Simulation summary

- ordered CdS0.5Se0.5 (No. 12): DFT-HSE06 relative energy E_rel (reference: I41/amd ordering) 0.372 meV atom⁻¹
- NaBiS2 (sodium bismuth disulfide) (No. 59): PBEsol+D3(BJ) (remark: doubtful: it includes the strain energy of another functional's geometry) relative energy E_rel (reference: I41/amd ordering) -2.194 meV atom⁻¹